DFT results

SevenNet-0 (machine-learned potential) gives PtRuO₄ (space group Cmmm, orthorhombic) (at p = 6 GPa) (remark: without LO-TO splitting) a top optical phonon of 687 cm⁻¹.